Simulation summary

formula; symmetry; functional; remark; enthalpy of mixing ΔH_mix from the P63mc end members BN and BAs [meV/atom]
B6AsN5; P31m; LDA; doubtful: it includes the strain energy of another functional's geometry; 418.1